Calculated properties

Q: What does r²SCAN molecular dynamics give for the recoil ejection of Si(OH) from the surface of α-cristobalite SiO2(101) with 4.9 single silanols per nm² (25.19 eV center-of-mass recoil of Si(OH) along the outward normal, with its Si atom 1.59 Å below the highest atom and 3 Si-O bonds to the substrate, cell area 1.63 nm², T = 0 K, one trajectory)?
A: The change in potential energy ΔU at t = 58.25 fs is 17.38 eV, the change in potential energy ΔU at t = 71.58 fs is 18.28 eV and the change in potential energy ΔU at t = 86.33 fs is 19.51 eV.

Task: estimate the RPBE//rev-vdW-DF2 result for the reaction Co(acac)3* → Co(acac)2* + acac* on Co/Si-terminated CoSi(100) (acac: acetylacetonate) (remark: this method puts whole depositions too far uphill).
Answer: surface reaction energy ΔE, each adsorbate in its own cell -1.17 eV